Simulation summary

HISS gives an Ir-for-Ga substitution in gallium(III) arsenide (net spin 0 μB at charge +2 and 1 μB at charge +1) (remark: such barriers missed their lab check, and real ones can be far lower) a hole capture barrier E_b (classical, CCD, initial charge state q = +1) of 0.00 eV and an E_b (Marcus), hole capture, q = +1 of 0.00 eV.
DFT-r2SCAN predicts that the Sc–F complex (Sc_Hf–F_O) in polar orthorhombic hafnium dioxide (Pca2₁, no. 29) (in its lowest form at each charge) (remark: not checked against measurements) has a relaxation volume of the defect with charge 0 of 0.4 Å³, a formation energy sensitivity to equibiaxial tensile strain in the (001) plane for the defect with charge 0, ∂E_form/∂ε of 8 meV/% and a slope of defect formation energy vs. axial tensile strain, uniaxial stress in the [100] direction, q = 0 of 4 meV/%.
ωB97M-V/SMD//B3LYP-D4 predicts that Si–O bond scission in Si(CH₃)₃–OSiH₃ (low-k SiCOH cluster model) by H₃PO₄ together with H₃O⁺ in water (3 further explicit waters, etchant at 1 mol/L, its parts already together, direct path with no adduct) (remark: this method missed its lab check) has a relative free energy of the product complex (PC) at 25 °C, with the sum of the isolated reactants set to zero of 27.4 kJ mol⁻¹.
r²SCAN with HSE06 band edges gives a Hf-for-Al substitution in Al₈SbAs₇ (F-43m, no. 216) (an ordered alloy, on the 16e site with 4 As neighbours at a mean 2.48 Å) (remark: a further charge may be stable; this method missed its lab check) a highest thermodynamically stable charge state of 1 e and a q_min (lowest stable charge state) of 0.00 e.
RPBE//r²SCAN+rVV10 predicts that the etch step (*O)2SiF2 + HCl(g) → (*O)SiClF2 + *OH (HCl breaking the Si-O back bond; once the site has reacted with 1 HF) on (10-10) α-quartz SiO₂ bearing 7.6 vicinal OH groups per nm² (1.31 nm² cell) (remark: not checked against measurements) has an initial-state adsorption energy E_ad (negative for binding) of -0.13 eV, a ΔE_rxn from isolated reactants to product of 0.63 eV and an energy change on forming the product from the separated reactants at the most favourable site identified of 0.26 eV.
rev-vdW-DF2 predicts that the band of the rock of CH3 bonded to Pt (mixed with the bend of CH bonded to two C and Pt; 5 modes per cell) at the reacting site after the step Pt(MeCp)Me3 → Pt(MeCp)Me2* + Me* on Ru(0001) + 1/4 ML O (hcp hollows, 2×2) (1.0 nm² cell) (remark: such values missed their lab check in r2SCAN+rVV10; the product may have lower forms) has an intensity-weighted centroid of the harmonic frequencies of 804 cm-1.
r²SCAN+rVV10 predicts that Ga-doped polar orthorhombic Hf₀.₇₅Zr₀.₂₅O₂ (Pca2₁) with Ga on 12.5% of cation sites and charge-compensating vacancies on 3.12% of O sites (stress-free, one quasi-random Hf21Zr7Ga4O62 cell) has an average Bader charge of Ga of 2.01 e, an average Bader charge of Hf of 2.72 e, an average Bader charge of Zr of 2.69 e and an average Bader charge of O of -1.35 e.
rev-vdW-DF2 on r²SCAN+rVV10 geometries predicts that one NO molecule in OSG (SiCOH) with one methyl group per Si atom (modeled as Si₂₂C₂₂O₃₃H₆₆) (remark: not checked against measurements; the glass is a bond-switching model; the search can miss sites where the gas takes an electron or reacts) has an E_sol (most stable site, vs. free gas, < 0 if bound, median of 5 cells) of -0.23 eV.
DFT-HSE06 predicts that a Ni-for-Si substitution in sinoite (disilicon dinitride oxide) (charge 0, spin 2, about C1 symmetry, nucleus: Si with 1 O at 1.61 Å and 3 N at 1.71 to 1.76 Å, 3.1 Å from the atom with the most spin) has a net spin within the atom's Voronoi cell of 0.004 electrons, a s-orbital spin population in the atom's PAW sphere of -0.003 electrons, a p-projected spin magnetization within the atom's PAW sphere of -0.007 electrons and a d-orbital spin population in the atom's PAW sphere of 0.006 electrons.
DFT-HSE06 predicts that a Cu-for-Y substitution in cubic yttrium(III) oxide (charge +2, spin 1, on the Y site with 6 O at a mean 2.28 Å, about C1 symmetry, nucleus: O with 4 Y at 2.18 to 2.39 Å, 2.76 Å from the atom with the most spin) (remark: a lower, rearranged state exists) has a p-projected spin magnetization within the atom's PAW sphere of 0.086 electrons.
RPBE on r²SCAN geometries predicts that Mg replacing Rh at the coherent twin interface with (111) twin plane in metallic rhodium (Fm-3m, no. 225) (remark: not checked against measurements) has a segregation energy on the site near the fault that is lowest in r2SCAN but not in this method, negative if bound of -0.069 eV.
r²SCAN+rVV10 predicts that one triplet O2 molecule in amorphous ZrSiO4 (at one cell's bottleneck, in a ring of 2 Zr, 3 Si and 5 O atoms, centred 1.89 Å from the nearest atom of the undisturbed glass, closest contact O to O 2.21 Å, at the transition state) (remark: a learned potential made the glass; the search can miss sites where the gas takes an electron or reacts) has a net Bader charge on the molecule of -0.22 e, a fraction of the gas-phase spin moment remaining localized on the molecule of 0.89, a molecular bond length of 1.257 Å, a maximum displacement magnitude among the glass matrix atoms of 0.77 Å and a deformation energy of the glass of 1.03 eV.
r²SCAN+rVV10 predicts that a bilayer of BiTeBr (Br-Bi-Te from the bottom) on BiTeBr (Te-Bi-Br from the bottom) sliding from AbC AcB to AbC BaC stacking (sites lettered from the bottom, anions in capitals) (remark: not checked against measurements) has a lattice constant a (taken from the isolated layer and kept fixed) of 4.276 Å, an absolute value of the vacuum potential step across an isolated BiTeBr layer held at this lattice of 0.798 V, an electrostatic potential step change (top − bottom, in vacuum) of 34.1 mV, a switchable 2D polarization (half the absolute change in out-of-plane dipole moment per unit area) of 0.151 pC/m, an interlayer binding energy E_b of 11.82 meV/Å² and an interlayer slip barrier of 18.77 meV per unit cell.
r²SCAN on HSE06 geometries predicts that a Co-for-Zr substitution in m-zirconium oxide (charge -1, spin 2, about C1 symmetry, nucleus: Zr with 7 O at 2.05 to 2.29 Å, 3.82 Å from the atom with the most spin) has a net spin within the atom's Voronoi cell of 0.011 electrons.
r²SCAN+rVV10 predicts that the etch step (*Si)GeF3 + HF(g) → *SiH + GeF4(g) (HF breaking the last Ge-Si back bond; once the site has reacted with 2 HF) on H-terminated Si₀.₅Ge₀.₅(100)-(2×1) with one H per dimer atom (at the Ge that starts bonded to F at 1.73, F at 1.75, F at 1.75 and Si at 2.39 Å, whose 2.39 Å bond breaks, 1.22 nm² cell) (remark: not checked against measurements; one random arrangement of the alloy) has an initial-state adsorption energy E_ad (negative for binding) of -0.46 eV.
HSE06 on r²SCAN geometries gives an O atom (bonded to 1 In and 2 Zn; 2.95 Å from the defect) at an O vacancy holding two H (charge +2; as one H on metal and a hydroxyl; the missing O was bonded to 2 In and 2 Zn; nearest metals Zn at 1.9 Å, In at 2.4 Å, Zn at 2.7 Å, In at 2.7 Å and Zn at 3.1 Å) in amorphous ternary oxide containing indium and zinc in a mole ratio of 1 to 2 (remark: such values missed their lab check; a learned potential made the glass) a C_Q (e²qQ/h) of ¹⁷O of 3.67 MHz.
PBEsol on HSE06 geometries predicts that the O–B complex (O_N–B_Al) in aluminum nitride (charge 0, spin 1/2, about Cs symmetry, nucleus: Al with 4 N at 1.87 to 1.90 Å, 4.82 Å from the atom with the most spin, mean of 2 alike) (remark: the isotropic part lacks core polarization) has an isotropic component of the aluminum-27 hyperfine interaction of 19.7 MHz and an axial part b of the aluminum-27 hyperfine interaction (A∥ = A_iso + 2b) of 0.74 MHz.
r²SCAN ΔSCF on r²SCAN+rVV10 geometries gives a W atom (in C5O5W; bonded to 5 C, and to 2 Ta of the surface) of reacted W(CO)6 (split into C5O5W (on Ta) and CO (on Ta)) on adsorbate-free Ta (110) facet (coverage 0.81 per nm²) (remark: its lab check passed, but had no case like this; its calibration, in a metal, may not carry over; other products may be lower; less sure for a transition metal in a compound) a W 4f7/2 BE (vs. E_F, one-point calibration to experiment) of 31.24 eV.
transition-state theory with Eckart tunneling on PBE0-D3(BJ)//ωB97X-D3(BJ) predicts that the gas-phase ligand exchange Co(acac)2 + Si2H6 → CoH(acac) + CH3C(O)CHC(CH3)OSiH2SiH3 (acac: acetylacetonate) (remark: not checked against measurements) has a log₁₀ of the second-order rate constant (cm³ molecule⁻¹ s⁻¹) in the infinite-pressure limit at 100 °C of -29.8, a log₁₀ of the second-order rate constant (cm³ molecule⁻¹ s⁻¹) in the infinite-pressure limit at 200 °C of -25.0, a log₁₀ of the second-order rate constant (cm³ molecule⁻¹ s⁻¹) in the infinite-pressure limit at 300 °C of -22.1 and a log₁₀ of the second-order rate constant (cm³ molecule⁻¹ s⁻¹) in the infinite-pressure limit at 400 °C of -20.6.
r²SCAN on r²SCAN+rVV10 geometries predicts that an N atom (bonded to 2 H and C, and to Si of the surface) of intact adsorbed aniline on adsorbate-free β-Si₃N₄(10-10) (coverage 0.76 per nm²) (remark: at best metastable, as a reacted form is lower; a bond of the surface opens) has a ground-state Bader charge of N of -1.42 e, a Bader charge of N with the core hole (hole charge included) of -1.35 e and a Bader electrons gained by the adsorbate upon core-hole creation (overestimates the charge transfer) of 0.18.
r²SCAN + Landauer transport predicts that the (22-45) TB in TaN (WC structure) (remark: this method missed its lab check on pure metals' clean boundaries; a lower structure may exist; sensitive to the cell, as the crystal has few channels) has a spin-up RA product of 155 fΩ m² and a RA of the spin-down channel alone of 135 fΩ m².
rev-vdW-DF2 predicts that the band of the O-H stretch of hydrogen-bonded OH bonded to In and Zn (one mode per cell) at the reacting site before the step O-H* + AlMe3 → O-AlMe2* + CH4 on amorphous InGaZnO₄ surface model (OH coverage = 6.9 nm⁻²) (1.2 nm² cell) (remark: one small patch, and a learned potential made the glass) has an average bond length for the stretching mode of 0.983 Å.
RPBE predicts that H-doped Au Σ5 (210)[001] symmetric tilt grain boundary (fcc) (one solute atom per 0.76 nm²) (remark: the same calculation in r2SCAN missed its lab check) has a minimum segregation energy over all sites, relative to an interstitial site in bulk Au (negative if bound) of -0.35 eV.
transition-state theory on ωB97M-V//r²SCAN+rVV10 gives the ligand transfer F* + SnCl4 → Cl* + SnFCl3, which hands Cl to a top In atom (originally bonded to 3 O and 3 F) on surface-fluorinated bixbyite In₂O₃(111) (F coverage: 3.4 atoms/nm²) (1.78 nm² cell) (remark: r2SCAN+rVV10 missed its lab check on barriers; a higher saddle may lie on the way; the barrier may be largely the molecule's release from another site; the products lie above the transition state; the reagent may bind far more strongly at the surface's O) a log10 of the unimolecular rate constant in s⁻¹ at 150 °C, adsorbed state to transition state of -2.7, a log10 of the unimolecular rate constant in s⁻¹ at 250 °C, adsorbed state to transition state of 0.4 and a log10 of the unimolecular rate constant in s⁻¹ at 350 °C, adsorbed state to transition state of 2.5.
r²SCAN on HSE06 geometries predicts that Ca on Ga's site next to a vacancy of N in wurtzite GaN (P63mc) (charge +1, spin 1/2, about Cs symmetry, nucleus: Ca with 3 N at 2.21 to 2.25 Å, part of the defect, 3.21 Å from the atom with the most spin) (remark: the isotropic part lacks core polarization) has an isotropic ⁴³Ca hyperfine coupling a of -37.4 MHz and an anisotropic ⁴³Ca hyperfine constant b (A∥ = a + 2b) of -5.28 MHz.
harmonic transition-state theory on r²SCAN+rVV10//rev-vdW-DF2 predicts that the reaction MoH2(cyclo[CCHCHCHCH])(Cp)* → MoH2(Cp)* + cyclo[CCHCHCHCH]* on Si-terminated hexagonal MoSi2(10-11) (remark: the same calculation in rev-vdW-DF2 missed its lab check on barriers) has a lg(k_fwd/s⁻¹) at 200 °C of 9.9, a lg(k_fwd/s⁻¹) at 300 °C of 10.4, a lg(k_fwd/s⁻¹) at 400 °C of 10.8 and a log₁₀(k_−1/s⁻¹), reverse step, per site with θ = 1 for each reacting adsorbate, T = 300 °C of 3.5.
PBEsol ΔSCF on HSE06 geometries predicts that a C atom (bonded to 2 H at 1.09 Å and 2 Si at 1.94 to 1.96 Å; bonded to the added H; 1.3 Å into the amorphous SiO2 from the interface at the Si face (0001) of 4H-SiC) at interstitial H (charge +1; 1.5 Å into the amorphous SiO2 from the interface at the Si face (0001) of 4H-SiC) in a stack of nitrided SiO2 on the polar faces of 4H-SiC (remark: atoms' shifts narrowly missed their lab check; one small model of the interface; includes a wider rearrangement of the stack; atoms move off their sites; includes this model's interface dipole) has a C 1s BE shift (reference: mean peak position inside defect-free 4H-SiC) of 0.85 eV, a carbon 1s chemical shift excluding final-state screening, referred to the average photoemission line inside the defect-free SiC (4H polytype) of 0.23 eV and a final-state shift ΔE_final(C 1s) vs. the mean line inside defect-free 4H-SiC of 0.62 eV.
DFT-r2SCAN gives an In atom (bonded to 6 O at 2.11 to 2.25 Å) in amorphous In-Zn oxide (In:Zn = 2:1) (defect-free, quenched sample 7) (remark: such values missed their lab check, which had only other elements; a learned potential made the glass) a ¹¹⁵In quadrupole coupling C_Q (eQV_zz/h) of 121 MHz and an EFG asymmetry parameter η of 0.74.
LAK on r²SCAN geometries predicts that an H atom (neighbours In at 1.81 Å (which has 5 O), Ga at 1.89 Å (4 O); nearest O at 2.46 and 2.49 Å) at interstitial H (charge -1; as H on metal; nearest metals In at 1.8 Å, Ga at 1.9 Å, Ga at 2.6 Å, In at 2.7 Å and Ga at 3.2 Å) in amorphous ternary oxide containing indium and gallium in a mole ratio of 1 to 2 (remark: such values missed their lab check, which had only other elements; a learned potential made the glass; usually not the lowest form at this charge) has a ²H quadrupole coupling constant C_Q of 0.053 MHz and an EFG asymmetry parameter η of 0.48.
HSE06//r²SCAN+rVV10 gives the removal of one surface atom as CCl4(g) on Cl-for-H exchanged 4H-SiC(0001) (9.2 per nm²) starting from one H on every top Si (0.98 nm² cell) (remark: not checked against measurements; a rebuilt layer, which a real surface needn't reach; an upper bound; on the hexagonally stacked one of this polytype's two terraces) an energy required for removal at the least strongly held site found, any ligands being taken from the surface of 11.99 eV.
DFT-r2SCAN predicts that an O self-interstitial in HZO (Pc, no. 7) (net spin 0 μB at charge +2 and 1 μB at charge +1, in a metastable form at charge +2) (remark: one charge is never the lowest (negative U); one charge would lose its carrier to a band; such values missed their lab check) has a reorganization energy in charge state +1, from the optimized geometry of charge state +2 of 3.56 eV.
TASK gives interstitial O near the Al₂O₃/Ge(001) interface (0.1 Å into the amorphous Al2O3 from interface 2, the lower (001) face of Ge against Al2O3, bonded to 1 Al + 2 Ge at charge 0, bonded to 2 Ge at charge -2) (remark: one site in one model; a metastable level in HSE06; includes a wider rearrangement of the stack; its rebonding leaves an atom further out short of a bond; the defect moves or rebonds away from this site; not converged with the cell's size; the same calculation in HSE06 missed its lab check) an E(-1/-2) − E_V, with E_V of Ge of 0.42 eV.